Computed values

1. tetragonal Pt3 Rh2(110) surface (I4/mmm, No. 139), 5.8 Å film: r2SCAN+SOC work function 5.39 eV
2. Ba3 Cu1 Pd3, (001)-oriented film, about 15 Å thick (on the ordered crystal's own axes), with Au for the outermost Pd: MS0 work function 2.29 eV
3. tetragonal Al4 Ni1 Pt1 Ru2(110) surface (P4mm, No. 99), 8.5 Å film: HSE06 work function 4.90 eV
4. tetragonal Co3 Ti2 Y1(110) surface (P4/mmm, No. 123), 6.3 Å film: BEEF-vdW work function 3.84 eV
5. Ti5RhPd4 (P4/mmm), (101) surface, 8.4 Å film: rVV10 work function 4.21 eV
6. tetragonal Ga3 Ta5(100) surface (I4/mcm, No. 140), 10.2 Å film: HSE12s work function 4.45 eV
7. WRhPtNi (I-4m2), (100) surface, 7.6 Å film: HSE06 work function 5.01 eV
8. Bi1 Sb1 Se1 Te2, Br_Te center (next to 3 Bi) in a sheet, 12.5% Br: HSE12s (remark: doubtful) work function 4.22 eV
9. C1 Nb1 Ti2, (100)-oriented film, about 10 Å thick (on the ordered crystal's own axes): HSE12s work function 4.08 eV
10. tetragonal Au4 Nb1(101) surface (I4/mmm, No. 139), 8.6 Å film: r²SCAN work function 4.77 eV
11. tetragonal La2 O2 Sb1(101) surface (I4/mmm, No. 139), 11.5 Å film: PBEsol (remark: doubtful) work function 2.01 eV
12. tetragonal Ga1 Ge1 Mn1(100) surface (I4/mmm, No. 139), 7.8 Å film: LDA work function 4.47 eV
13. monoclinic As1 Au1 Te1(001) surface (P2₁/c, No. 14), 12.9 Å film: PBEsol work function 4.97 eV
14. BeSnSb2 (I-42d), (110) surface, 6.4 Å film: rev-vdW-DF2 work function 4.85 eV
15. ZrRuIn, (010) film, about 12 Å thick ({001} on the underlying tetragonal axes), with Cd for the outermost In: PBEsol work function 3.70 eV
16. tetragonal Al4 Hf1 Ir5(110) surface (P4/mmm, No. 123), 8.4 Å film: r²SCAN work function 4.87 eV